Within DFT-PBEsol, the Ru-Co-Pt-Cu compound Ru$_2$CoPt$_4$Cu in #123 is found to have a cell parameter a of 3.788 Å, a cell parameter along the c axis of 7.638 Å, a mass per unit volume of 16.74 g/cm^3, an average nearest-neighbor distance ⟨d$_{NN}$⟩ of 2.676 Å, a shortest Co–neighbor distance in the first coordination shell of 2.675 Å and a longest Co–neighbour distance in the first coordination sphere of 2.679 Å.

PdCuAsO in #129 (under biaxial strain of +1.5% in the (001) plane) was studied in rSCAN, where its DOS within ~0.2 eV of E$_F$ equals 0.522 states/eV per atom.

KAlSnPbO6 in R3 was studied in DFT-r2SCAN, where its electron effective mass m* equals 0.25 mₑ.

Within optB88-vdW, rubidium potassium cadmium telluride (RbKCdTe) in #216 is found to have a theoretical bandgap energy of 1.5 eV.

hafnium manganese sulfide (Hf$_2$MnS$_4$) in #12 was studied in DFT-r2SCAN, where its DOS within ~0.2 eV of E$_F$ equals 0.317 states/eV per atom, its spin polarization near the Fermi level equals 2.10 % and its maximum spin magnetic moment on a single atom equals 4.100 Bohr magnetons.

Within DFT-HSE06, iron germanide (Fe$_{13}$Ge$_3$) in #221 (uniaxial strain ∥ [110]: +0.75%) is found to have a theoretical bandgap energy of 0.0 eV.

CrGaBr$_2$F in #123 (spins antiparallel between neighbouring (100) planes) was studied in DFT-PBEsol, where its mass per unit volume equals 4.652 g/cm^3 and its average nearest-neighbor distance ⟨d$_{NN}$⟩ equals 2.481 Å.

Within DFT-HSE06, the Pt-Cd-Al compound Pt$_4$Cd$_3$Al in #139 (in the Pt$_4$Zn$_3$Al lattice) is found to have a theoretical bandgap energy of 0.0 eV.

the Rh-Sn compound RhSn$_2$ in #225 was studied in PET-OMat-S (machine-learned potential), where its formation energy from the elements equals -0.4 eV atom⁻¹.

Within DFT-PBEsol, C11b Cr2Al in I4/mmm (at 4 GPa) is found to have a DOS within ~0.2 eV of E$_F$ of 0.846 states/eV per atom and a mean Fermi velocity ⟨v$_F$⟩ of 2.757 10⁵ m/s.

CrFe5Tl2 in I4/mmm was studied in DFT-r2SCAN (remark: doubtful), where its lowest zone-center optical phonon frequency (negative if imaginary) equals -48.96 cm^-1.

Co3Au3Ag2 in Pm was studied in DFT-r2SCAN, where its DOS within ~0.4 eV of E$_F$ equals 0.505 states/eV per atom and its maximum spin magnetic moment on a single atom equals 2.089 Bohr magnetons.